First-principles data

Compound	Case	Theory	Remark	Result
bcc Mo Σ3 (111)[1-10] symmetric tilt grain boundary containing Au solute	solute at the most compressed Mo site of the GB, 1 atom per 0.69 nm²	r2SCAN meta-GGA	this method missed its lab check	segregation energy from substitutional solution in bulk molybdenum (negative when the solute is bound) -1.04 eV
chromium segregated at the Mo(110)∥Si-terminated 3C-SiC(111) coincidence interface	Γ = 1/0.84 atoms/nm², 6:5 interface supercell, twisted by 19.5°, SiC lattice strained 2.3% and 0.2%	RPBE	not checked against measurements; an idealized interface, with no sites tried inside the SiC	min E_seg vs. substitutional solute in bulk Mo (E_seg < 0: segregation favored) 0.02 eV
interfacial Ga at coincident Mo(110)/TiN(001)	Γ = 1/0.84 atoms/nm², 12:10 interface supercell, twisted by 26.2°, TiN lattice strained -1.9% and -4.1%	DFT (PBEsol)	not checked against measurements; an idealized interface, with no sites tried inside the TiN	min E_seg vs. substitutional solute in bulk Mo (E_seg < 0: segregation favored) -0.66 eV
Ta at the Mo(110)/bilayer graphene coincidence interface	substitution on the most open Mo site at one solute atom per 1.12 nm², 16:22 surface-cell supercell, twisted 6.2°, graphene strained by -0.1% and -2.6%	r2SCAN+rVV10	not checked against measurements; an idealized interface, with no sites tried inside the graphene	segregation energy from substitutional solution in bulk molybdenum (negative when the solute is bound) -0.12 eV
interfacial Hf in the Mo(110)/Si3N4(0001) coincidence interface (beta polymorph of Si3N4)	Γ = 1/1.05 atoms/nm², 15:2 interface supercell, twisted by 19.5°, Si3N4 lattice strained 3.6% and 1.5%	DFT (PBEsol)	not checked against measurements; an idealized interface, with no sites tried inside the Si3N4	min E_seg vs. substitutional solute in bulk Mo (E_seg < 0: segregation favored) -1.26 eV
interfacial Ni in the Mo(110)/Ta-TaN(0001) coincidence interface (Ta-terminated TaN, WC structure type)	Γ = 1/1.05 atoms/nm², 15:14 interface supercell, twisted by 0.4°, TaN lattice strained 1.4% and -0.7%	RPBE	not checked against measurements; an idealized interface, with no sites tried inside the TaN	min E_seg vs. substitutional solute in bulk Mo (E_seg < 0: segregation favored) -0.47 eV
interfacial Hf in the Mo(110)/SiO2(0001) coincidence interface (crystalline SiO2, α-quartz structure, O-terminated)	substitutional at the Mo site under greatest compression, 1.19 nm² per solute, 17:6 supercell matching, rotation 4.7°, in-plane strain in SiO2 of -0.9% and -4.3%	r2SCAN meta-GGA	not checked against measurements; an idealized interface, with no sites tried inside the SiO2; the partner has distorted	segregation energy from substitutional solution in bulk molybdenum (negative when the solute is bound) -1.51 eV
Ag at the coincidence interface of Mo(110) with N-terminated wurtzite AlN(000-1)	substituting on the most open Mo site, one solute atom per 0.84 nm², matched at 6:5 surface cells, rotated by 19.5°, AlN strained by 1.4% and -0.6%	r2SCAN meta-GGA	not checked against measurements; an idealized interface, with no sites tried inside the AlN	segregation energy from substitutional solution in bulk molybdenum (negative when the solute is bound) -0.04 eV
Sc at the coincidence interface of Mo(110) with Ru(0001)	one solute atom per 1.05 nm², matched at 15:16 surface cells, rotated by 24.7°, Ru strained by 3% and 0.9%	DFT (PBEsol)	not checked against measurements; an idealized interface, with no sites tried inside the Ru	min E_seg vs. substitutional solute in bulk Mo (E_seg < 0: segregation favored) -0.32 eV